Computed values

When a beta-Ga2O3(1 0 0) slab (film thickness 11.9 Å) is calculated with DFT (LDA) (remark: doubtful: it includes the strain energy of another functional's geometry), the surface energy is 0.8 J/m2.